compound, symmetry, case, theory, remark, result
CaYPTe, #160, -, MACE-MPA-0 (machine-learned potential), -, second-order elastic constant C44 40.80 GPa; polycrystalline Poisson's ratio ν (Hill average) 0.217; longitudinal wave velocity of the polycrystalline aggregate 4.816 km s⁻¹; shear sound speed (polycrystalline) 2.895 km s⁻¹; θD from the mean sound velocity 316.2 K
Mg2FeCo3, R-3m, "Ga substituting for Co, 1 in 12", HSE06, doubtful, net magnetic moment of the simulation cell (spin only) 31.81 μ_B